ordered Sn$_{0.5}$Ge$_{0.5}$S (P4/mmm) was studied in r²SCAN, where its ΔH$_{f}$ equals -0.23 eV per atom.
Ge1 Si1 V1 Zr1 (Pmm2) was studied in PET-OMat-S (machine-learned potential), where its ΔH$_{f}$ equals -0.35 eV per atom.
Within PBE, ordered Ta$_{0.5}$Nb$_{0.5}$MoP$_{2}$ (Imm2) is found to have a ΔH$_{f}$ of -0.81 eV per atom.
Fe3Co2Pd2 (R3m) was studied in SevenNet-0 (machine-learned potential), where its ΔH$_{f}$ equals 0.04 eV per atom.
Within PBEsol, As2 Sr1 V1 (P2$_{1}$/c) is found to have a ΔH$_{f}$ of -0.56 eV per atom.
ordered Hf$_{0.5}$Zr$_{0.5}$O$_{2}$ (I-4m2) was studied in PBEsol, where its ΔH$_{f}$ equals -3.51 eV per atom.
Cu1 O4 Zn3 (P3m1) was studied in PBEsol, where its ΔH$_{f}$ equals -1.21 eV per atom.
Nb2S5 (I4/mmm) was studied in PBE (remark: doubtful: it includes the strain energy of another functional's geometry), where its ΔH$_{f}$ equals -0.50 eV per atom.
In the lab, Na2 Se1 (Fm-3m) shows a formation enthalpy of -337.7 kJ/mol (single crystal, 298.15 K, average of two measurements, solution calorimetry). Na2 Se1 (P6$_{3}$/mmc) was studied in MACE-MPA-0 (machine-learned potential), where its ΔH$_{f}$ equals -1.00 eV per atom.
Within PBEsol, C5 Ge1 Si5 Sn1 (Cm) is found to have a ΔH$_{f}$ of 0.23 eV per atom.
O6 Pb1 Sn2 Sr1 (Pmm2) was studied in PBE, where its ΔH$_{f}$ equals -1.77 eV per atom.
Within SevenNet-0+D3(BJ) (machine-learned potential), ordered In$_{0.25}$Ga$_{0.75}$Se (P3m1) is found to have a ΔH$_{f}$ of -0.54 eV per atom.
Within PET-OMat-S (machine-learned potential), ScYAl2N4 (P4/mmm) is found to have a ΔH$_{f}$ of -1.23 eV per atom.
Li3 Pt1 (Fm-3m) was studied in rSCAN (remark: doubtful: it includes the strain energy of another functional's geometry), where its ΔH$_{f}$ equals -0.40 eV per atom.
Fe1 Li1 O7 Sb2 (C2) was studied in PBE+U, where its ΔH$_{f}$ equals -1.82 eV per atom.
Within vdW-DF-cx, Ge2 Te5 Y2 (P-3m1) (remark: doubtful: it includes the strain energy of another functional's geometry) is found to have a ΔH$_{f}$ of -0.83 eV per atom.
Hf2 N6 Nb3 Zr1 (P3m1) was studied in AM05 (remark: doubtful: it includes the strain energy of another functional's geometry), where its ΔH$_{f}$ equals -1.47 eV per atom.
As3 Ga2 In1 (P3m1) was studied in LDA (remark: doubtful: it includes the strain energy of another functional's geometry), where its ΔH$_{f}$ equals -0.25 eV per atom.
Within PBE+D3, Ag1 In1 (P4mm) (started as Cmm2) (remark: doubtful: it includes the strain energy of another functional's geometry) is found to have a ΔH$_{f}$ of 0.00 eV per atom.
Within PBEsol, Co3 Ge1 Pt1 Si3 (Pm) is found to have a ΔH$_{f}$ of -0.59 eV per atom.
Within PBE, Cr1 N2 Zr1 (P4/mmm) is found to have a ΔH$_{f}$ of -1.15 eV per atom.
Ca1 Cr4 Zn8 (I4/mmm) was studied in PBE, where its ΔH$_{f}$ equals 0.12 eV per atom.
InBN2 (P-6m2) was studied in MACE-MPA-0 (machine-learned potential) (remark: doubtful: it includes the strain energy of another functional's geometry), where its ΔH$_{f}$ equals 1.23 eV per atom.
Within LDA, S1 Ta1 Te1 (P-6m2) (remark: doubtful: it includes the strain energy of another functional's geometry) is found to have a ΔH$_{f}$ of -0.72 eV per atom.